- NiIrZn2 (Fm-3m), compare: structure: LDA against the same structure total energy in the local density approximation minus that of the lower structure in the attempt's report 16 meV per atom
- B2 NiGa (Pm-3m), compare: structure: LDA against the same structure total energy in the local density approximation minus that of the lower structure in the attempt's report 22 meV per atom